alpha-quartz SiO2 (P3221), vacancy of Si, charge -1, spin 1/2, about C1 symmetry, nucleus: O with 1 Si at 1.64 Å, with the most spin by DD-PBE0 on HSE06 geometries (remark: this charge is never the stable one) => isotropic ¹⁷O hyperfine coupling a -49.4 MHz, axial ¹⁷O hyperfine coupling b (A∥ = a + 2b) -137 MHz, quadrupole coupling eQVzz/h of ¹⁷O -15.6 MHz, net spin on the atom (in its Voronoi cell) 0.936 electrons
clean NiAl(110), C atom (bonded to 3 H and Si; one of 3 alike) of intact adsorbed SiMe3F, areal coverage of 1.08 per square nanometer by r²SCAN on r²SCAN+rVV10 geometries => Bader charge of C (ground state) -0.75 e, range of the initial-state C 1s shifts over the like atoms (highest less lowest) 0.14 eV
gas-phase reaction Ni(acac)2 → Ni(CH3C(O)CHCO)(acac) + CH3, acac: acetylacetonate by CCSD(T)//PBE0-D3(BJ) (remark: not checked against measurements; a ground state's spin is unsure) => reaction enthalpy at 298 K 309.8 kJ/mol
single Ag atom on freestanding monolayer h-BN with one N vacancy by HSE06+rVV10 on r²SCAN+rVV10 geometries (remark: not checked against measurements) => barrier to pass through the sheet from where it lands (from above) 3.62 eV, barrier to pass through the sheet from where it lands (from below) 3.62 eV